We ran PET-MAD-S 1.6 (machine-learned potential) on TiZnBi (I4/mmm) and found that its lowest q = 0 optical phonon frequency ν$_{opt}$ (minus sign if imaginary) is 66.24 cm-1.
When LiLu2NbO6 (P21/c) (+1.6% biaxial strain in the (010) plane) is calculated with hybrid DFT (HSE06), the CBM effective mass is 1.35 m₀.
We ran DFT (PBEsol) on Ba$_{3}$SnO$_{5}$ (P$\bar{4}$3m) and found that its mean atomic volume is 20 A^3/atom.
When Rh$_{2}$Al$_{3}$ (P$\bar{3}$m1) is calculated with LAK (remark: doubtful: it includes the strain energy of another functional's geometry), the formation energy is -0.8 eV atom⁻¹.
When Y$_{4}$Co$_{3}$Zn (Pmm2) (+0.5% isotropic strain within the (010) plane) is calculated with DFT (r2SCAN) (remark: doubtful: it relaxed to a cell whose proportions differ from the given one's by over 8%), the net spin moment is 0.2 μB per atom.
When ordered Ta$_{0.5}$Nb$_{0.5}$Pd$_{3}$ (P2$_{1}$/m) (under an applied pressure of 4 GPa) is calculated with DFT (PBEsol), the DOS near E$_{F}$ (about ±0.4 eV) is 0.545 states/eV per atom.
When Sc$_{6}$RuSe$_{2}$ (P$\bar{6}$2m) is calculated with PBEsol+DMFT, the max. long-lived d moment (PM state) is 0.049 μB, the max. d-shell μ$_{inst}$ is 1.478 μB and the quasiparticle mass renormalization is 1.013.
When C$_{6}$H$_{4}$ClNO$_{2}$ (P1) is calculated with DD-r2SCANH, the calculated E$_{g}$ is 5.8 eV.
When TlInF$_{6}$ (R$\bar{3}$) is calculated with SevenNet-0 (machine-learned potential), the mean atomic volume is 17 A^3/atom.
When TiTaFeCo (F$\bar{4}$3m) (-3% isotropic strain within the (001) plane) is calculated with LDA (VWN), the DOS near E$_{F}$ (about ±0.2 eV) is 1.278 states/eV per atom, the ⟨v$_{F}$⟩ is 2.712 10⁵ m/s and the largest local spin magnetic moment μ$_{spin}$ is 0.000 μB.
When tellurium (Pm$\bar{3}$m) is calculated with DFT (r2SCAN), the DOS near E$_{F}$ (about ±0.2 eV) is 0.539 states/eV per atom and the ⟨v$_{F}$⟩ is 16.35 10⁵ m/s.
We ran PBEsol+DMFT on copper metavanadate (P$\bar{1}$) (-2.4% biaxial (001) strain at constant perpendicular cell length) and found that its max. long-lived d moment (PM state) is 0.803 μB and its max. d-shell μ$_{inst}$ is 1.453 μB.
We ran GAM on Sb$_{5}$Ga$_{3}$N$_{4}$As$_{4}$ (R3m) and found that its DOS near E$_{F}$ (about ±0.4 eV) is 0.255 states/eV per atom.
When Mg$_{3}$Hg$_{5}$S$_{7}$Se (P3m1) is calculated with PET-OMat-S (machine-learned potential), the formation energy is -0.6 eV atom⁻¹.
When C$_{4}$H$_{12}$Br$_{2}$CuN$_{20}$ (P4nc) (keeping the C$_{4}$H$_{12}$Cl$_{2}$CuN$_{20}$ lattice) is calculated with HISS, the net spin moment is 0.0 μB per atom.
When ScTiPt (P$\bar{6}$2m) is calculated with DFT (PBEsol), the formation energy is -0.8 eV atom⁻¹.
When CoPt$_{6}$Fe$_{5}$ (Cmmm) is calculated with DFT (PBEsol), the crystal density is 15.64 g/cm^3, the average nearest-neighbour interatomic distance is 2.637 Å, the lattice parameter a is 3.794 Å, the unit cell dimension b is 11.38 Å, the cell length c is 7.421 Å and the mean Fe-site bond distance (CN = 12) is 2.666 Å.
When TaRuN (P4/nmm) is calculated with hybrid DFT (HSE06), the DOS near E$_{F}$ (about ±0.2 eV) is 0.256 states/eV per atom.
We ran DFT (PBEsol) on 6H-zinc sulphide and found that its harmonic mean of the directional hole effective masses is 0.389 m₀. Experimentally, ZnS (phase not stated) has a hole mass of 0.58 m_e.
We ran r2SCANh on Ag$_{2}$HfTeO$_{6}$ (Fm$\bar{3}$m) and found that its calculated E$_{g}$ is 3.1 eV.
We ran r2SCAN+SOC on Ag$_{3}$Bi$_{2}$ (C2/m) (remark: doubtful: it includes the strain energy of another functional's geometry) and found that its formation energy is 0.2 eV atom⁻¹.
We ran DFT (r2SCAN) on Co$_{2}$Sn$_{3}$ (C2/m) and found that its calculated E$_{g}$ is 0.0 eV.
We ran EV93 on NaLiZnTe$_{2}$ (I$\bar{4}$m2) and found that its average ε$_{∞}$ is 6.422 and its orientationally averaged refractive index in the long-wavelength limit is 2.534.
When SnB$_{2}$O$_{3}$F$_{2}$ (P31m) is calculated with DFT (r2SCAN), the mean atomic volume is 10 A^3/atom.
When FeCu$_{2}$Al$_{4}$ (R$\bar{3}$m) is calculated with DFT (PBEsol), the DOS near E$_{F}$ (about ±0.2 eV) is 0.351 states/eV per atom and the energy relative to the R3m phase is -38.64 meV per atom.
When Mg2ZnSb2 (Ibam) is calculated with hybrid DFT (HSE06), the calculated E$_{g}$ is 0.0 eV.
When PbSiO$_{4}$ (F$\bar{4}$3m) is calculated with hybrid DFT (HSE06), the crystal density is 3.484 g/cm^3, the average nearest-neighbour interatomic distance is 1.671 Å, the lattice parameter a is 8.294 Å and the mean Pb-site bond distance (CN = 4) is 1.983 Å.
We ran DFT (r2SCAN) on CsH$_{5}$P$_{2}$O$_{8}$ (P$\bar{1}$) (+3% isotropic strain within the (100) plane) and found that its lattice parameter a is 6.772 Å, its unit cell dimension b is 8.020 Å, its cell length c is 8.387 Å, its crystal density is 2.710 g/cm^3, its average nearest-neighbour interatomic distance is 1.328 Å and its shortest H–neighbor distance in the first coordination shell is 0.971 Å.
We ran OFR2 on BaPb2Nb2O8 (R3m) and found that its mean atomic volume is 17 A^3/atom.
When UCu$_{2}$Ge$_{2}$ (I4/mmm) is calculated with DFT (PBEsol), the lattice parameter a is 3.972 Å, the cell length c is 10.28 Å, the crystal density is 10.45 g/cm^3 and the average nearest-neighbour interatomic distance is 2.531 Å. Measurements on it find a = 4.063, c = 10.229 Å (ThCr2Si2 type).
We ran GAM on Fe$_{6}$In$_{2}$SnSb (P$\bar{6}$m2) and found that its mean atomic volume is 18 A^3/atom.
We ran rev-vdW-DF2 on triiron silicide (Fm$\bar{3}$m) (ISPIN = 1) and found that its DOS near E$_{F}$ (about ±0.4 eV) is 2.259 states/eV per atom.